Simulation summary

r2SCAN+rVV10 gives a perovskite cell of 4 SrTiO₃ units with 3 of its strontium atoms replaced by barium (lowest arrangement found, (111) film clamped to the lattice of SrRuO3, space group Pm) (remark: not checked against measurements; for one orientation of the dopants) a share of O in the valence band edge of 0.99, a share of Ti in the conduction band edge of 0.91 and a share of O in the conduction band edge of 0.07.
r2SCAN+rVV10 predicts that anatase TiO2 with 1 Pb for Ti and 1 O vacancy in 12 formula units (lowest arrangement found, stress-free, space group P1) (remark: not checked against measurements; the anatase cell is partly reconstructed) has a share of O in the valence band edge of 0.85, a share of Pb in the valence band edge of 0.08, a share of Ti in the valence band edge of 0.06, a share of Ti in the conduction band edge of 0.93 and a share of O in the conduction band edge of 0.07.
r2SCAN+rVV10 predicts that a perovskite SrTiO₃ supercell of 8 formula units with 1 Sr vacancy and 1 O vacancy (most stable of the configurations tested, unstressed, monoclinic Cm) (remark: not checked against measurements) has a share of O in the valence band edge of 0.99 and a share of Ti in the conduction band edge of 0.94.
r2SCAN+rVV10 predicts that anatase TiO2 with 2 Hf for Ti in 8 formula units (one quasi-random cell, stress-free, space group C2/m) (remark: not checked against measurements; functionals give different space groups) has a share of O in the valence band edge of 0.97 and a share of Ti in the conduction band edge of 0.97.
r2SCAN+rVV10 gives BaTiO₃ (perovskite) ((001) film at +1% biaxial strain, space group Amm2) (remark: not checked against measurements) a share of O in the valence band edge of 0.99, a share of Ti in the conduction band edge of 0.92 and a share of O in the conduction band edge of 0.07.
r2SCAN+rVV10 gives perovskite SrTiO₃ with 1 In and 1 Ta both substituting for Ti per 8 formula units (lowest-energy configuration found, zero stress, space group P1) (remark: not checked against measurements; functionals give different space groups) a share of O in the valence band edge of 0.97, a share of Ti in the conduction band edge of 0.82 and a share of Ta in the conduction band edge of 0.13.
r2SCAN+rVV10 predicts that Be-alloyed rock-salt MgO containing 2 Be in place of Mg per 16 formula units (single SQS, (111) film coherently strained to VN, space group P1) (remark: not checked against measurements) has a share of O in the valence band edge of 0.97, a share of O in the conduction band edge of 0.50, a share of Mg in the conduction band edge of 0.38 and a share of Be in the conduction band edge of 0.12.
r2SCAN+rVV10 gives the 8-formula-unit anatase TiO₂ cell containing 2 substitutional Y_Ti and 2 interstitial Li_i (stress-free P-1 cell, most stable atomic arrangement found) (remark: not checked against measurements; the anatase cell is partly reconstructed) a share of O in the valence band edge of 0.98 and a share of Ti in the conduction band edge of 0.96.
r2SCAN+rVV10 predicts that a superlattice of alternating (110) layers of perovskite SrTiO₃ and LaScO₃ (space group P21, fully relaxed cell, 1/1 cation-plane repeat) (remark: not checked against measurements) has a share of O in the valence band edge of 0.95, a share of Ti in the conduction band edge of 0.78, a share of Sc in the conduction band edge of 0.10 and a share of O in the conduction band edge of 0.06.
r2SCAN+rVV10 predicts that SrTiO₃ (perovskite) ((110) film at -3% biaxial strain, space group Imm2) (remark: not checked against measurements) has a share of O in the valence band edge of 0.97 and a share of Ti in the conduction band edge of 0.92.
r2SCAN+rVV10 gives rutile TiO₂ with 1 Ti replaced by Si in a supercell of 8 formula units (coherent (101) epilayer on IrO₂ substrate, SG P-1) (remark: not checked against measurements) a share of O in the valence band edge of 0.97, a share of Ti in the conduction band edge of 0.95 and a share of O in the conduction band edge of 0.05.
r2SCAN+rVV10 gives rutile-type TiO₂ with 3 Ga and 3 Ta substituted on the Ti sublattice per 8-formula-unit cell (one quasi-random cell, stress-free, space group Imm2) (remark: not checked against measurements) a share of O in the valence band edge of 0.99, a share of Ti in the conduction band edge of 0.63, a share of Ta in the conduction band edge of 0.18, a share of Ga in the conduction band edge of 0.12 and a share of O in the conduction band edge of 0.07.
r2SCAN+rVV10 predicts that Ruddlesden-Popper-type Ca₃Hf₂O₇ ((001) film at +2% biaxial strain, space group Cmc21) (remark: not checked against measurements) has a share of O in the valence band edge of 0.94, a share of Hf in the conduction band edge of 0.79, a share of Ca in the conduction band edge of 0.15 and a share of O in the conduction band edge of 0.06.
r2SCAN+rVV10 predicts that perovskite SrTiO3 with 2 Al for Ti and 1 O vacancy in 4 formula units (lowest arrangement found, stress-free, space group P4/mmm) (remark: not checked against measurements) has a share of O in the valence band edge of 0.99, a share of Ti in the conduction band edge of 0.87 and a share of O in the conduction band edge of 0.11.
r2SCAN+rVV10 gives TiO₂ in the rutile structure with Al on 2 of the Ti sites and 1 O site left vacant in 8 formula units (lowest arrangement found, (101) film strained 50% of the way to the lattice of MoO2, space group P1) (remark: not checked against measurements) a share of O in the valence band edge of 0.97, a share of Ti in the conduction band edge of 0.89 and a share of O in the conduction band edge of 0.09.
r2SCAN+rVV10 predicts that perovskite SrTiO3 with 1 Ba for Sr in 4 formula units ((001) film at +1% biaxial strain, space group Pmm2) (remark: not checked against measurements; for one orientation of the dopants) has a share of O in the valence band edge of 0.99, a share of Ti in the conduction band edge of 0.93 and a share of O in the conduction band edge of 0.05.
r2SCAN+rVV10 gives rock-salt MgO with 1 Be for Mg in 16 formula units ((001) film at -2% biaxial strain, space group Cm) (remark: not checked against measurements) a share of O in the valence band edge of 0.98, a share of O in the conduction band edge of 0.50, a share of Mg in the conduction band edge of 0.43 and a share of Be in the conduction band edge of 0.07.
r2SCAN+rVV10 gives a (111) superlattice of perovskite SrTiO3 and LaScO3 (3 and 1 cation planes in turn, stress-free, space group P1) (remark: not checked against measurements; its symmetry isn't settled) a share of O in the valence band edge of 0.96, a share of Ti in the conduction band edge of 0.85, a share of O in the conduction band edge of 0.06 and a share of Sc in the conduction band edge of 0.05.
r2SCAN+rVV10 predicts that perovskite SrTiO3 with 1 Zr for Ti in 4 formula units ((001) film at -1% biaxial strain, space group P1) (remark: not checked against measurements; for one orientation of the dopants) has a share of O in the valence band edge of 0.98 and a share of Ti in the conduction band edge of 0.96.
r2SCAN+rVV10 gives an anatase TiO₂ supercell of 8 formula units with 1 Y and 1 V substituting for Ti (most stable of the configurations tested, unstressed, monoclinic Cm) (remark: not checked against measurements; functionals give different space groups) a share of O in the valence band edge of 0.94, a share of Ti in the valence band edge of 0.05, a share of V in the conduction band edge of 0.71, a share of Ti in the conduction band edge of 0.14, a share of O in the conduction band edge of 0.09 and a share of Y in the conduction band edge of 0.06.
r2SCAN+rVV10 predicts that TiO₂:Sr,F (rutile, 1 Sr_Ti + 2 F_O in 8 f.u.) (lowest-energy configuration found, zero stress, space group Imm2) (remark: not checked against measurements) has a share of O in the valence band edge of 0.97, a share of Ti in the conduction band edge of 0.90 and a share of O in the conduction band edge of 0.09.
r2SCAN+rVV10 predicts that TiO₂ in the rutile structure with Al on 2 of the Ti sites and 1 O site left vacant in 8 formula units (film orientation: (110), biaxial strain: -1%, space group: Cm, configuration: lowest in energy found) (remark: not checked against measurements) has a share of O in the valence band edge of 0.98, a share of Ti in the conduction band edge of 0.89 and a share of O in the conduction band edge of 0.09.
r2SCAN+rVV10 gives (In, W) co-doped anatase TiO₂ (2 In_Ti + 1 W_Ti in 8 f.u.) (lowest-energy configuration found, zero stress, space group P1) (remark: not checked against measurements) a share of O in the valence band edge of 0.95 and a share of Ti in the conduction band edge of 0.97.
r2SCAN+rVV10 gives TiO₂ in the rutile structure with Y on 2 of the Ti sites and 1 O site left vacant in 8 formula units (lowest arrangement found, (110) film clamped to the lattice of SnO2, space group Imm2) (remark: not checked against measurements; for one orientation of the dopants) a share of O in the valence band edge of 0.99, a share of Ti in the conduction band edge of 0.93 and a share of O in the conduction band edge of 0.05.